{"formula": "TiAl3-type VPd3", "case": "Li at the Pd position (site 2 of 2), 1/24 substitution", "xc": "DFT-HSE06", "near-Fermi-level density of states (DOS, window half-width ≈ 0.4 eV) [states/eV per atom]": 0.389, "degree of spin polarisation around EF [%]": 1.68, "maximum site-projected spin moment [Bohr magnetons]": 2.227}
{"formula": "ordered In0.5Al0.5As0.25Sb0.75(010)", "sg": "P1, triclinic", "case": "6.6 Å thick layer", "xc": "DFT-PBEsol", "valence band maximum below the vacuum level [eV]": 4.81}
{"formula": "Ca2PbBr6", "sg": "P-31m", "case": "(10-11) surface, 9.0 Å film", "xc": "DFT-PBEsol", "theoretical Eg^dir [eV]": 3.539}
{"formula": "ordered CdSiSb0.5P0.5As", "sg": "C2, monoclinic", "xc": "DFT-r2SCAN", "bulk modulus [GPa]": 67}